Simulation summary

Compound  System  Method  Remark  Result
elementary step CH3C(CH2)NC(CH3)NC(CH2)CH3* → CH3C(CH2)NC(CH3)NC(CH2)CH2* + H* on the Ni-terminated (100) surface of δ-Ni2Si (axes b < a < c)  -  harmonic transition-state theory on rev-vdW-DF2  this method missed its lab check on barriers  log10 of the forward rate constant in s⁻¹ at 200 °C 5.5; log10 of the forward rate constant in s⁻¹ at 300 °C 6.7; log10 of the forward rate constant in s⁻¹ at 400 °C 7.6; base-10 logarithm of the per-site reverse rate constant in s⁻¹ at 300 °C and unit coverages 8.2
the reaction CH3CH2OH* + Cl* → CH3CH2O* + HCl* on Rh(111) precovered with 6.0 Cl per nm²  1.01 nm² cell  harmonic transition-state theory on RPBE//rev-vdW-DF2  -  log10 of the forward rate constant in site⁻¹ s⁻¹ at 200 °C and unit coverages -5.3; log10 of the forward rate constant in site⁻¹ s⁻¹ at 300 °C and unit coverages -2.3; log10 of the forward rate constant in site⁻¹ s⁻¹ at 400 °C and unit coverages -0.2; base-10 logarithm of the per-site reverse rate constant in s⁻¹ at 300 °C and unit coverages 7.2
CNC(CH2)NC* → CH2CNC* + CN* on Ru(0001)  -  harmonic transition-state theory on optB88-vdW//rev-vdW-DF2  the same calculation in rev-vdW-DF2 missed its lab check on barriers  log10 of the forward rate constant in s⁻¹ at 200 °C 2.8; log10 of the forward rate constant in s⁻¹ at 300 °C 4.7; log10 of the forward rate constant in s⁻¹ at 400 °C 6.1; base-10 logarithm of the per-site reverse rate constant in s⁻¹ at 300 °C and unit coverages 4.1
surface reaction SiH2CH3_ads → CH3_ads + SiH2_ads on CoSi2(111), Si termination  -  harmonic transition-state theory on RPBE//rev-vdW-DF2  -  log10 of the forward rate constant in s⁻¹ at 200 °C 3.8; log10 of the forward rate constant in s⁻¹ at 300 °C 5.2; log10 of the forward rate constant in s⁻¹ at 400 °C 6.2; base-10 logarithm of the per-site reverse rate constant in s⁻¹ at 300 °C and unit coverages 5.8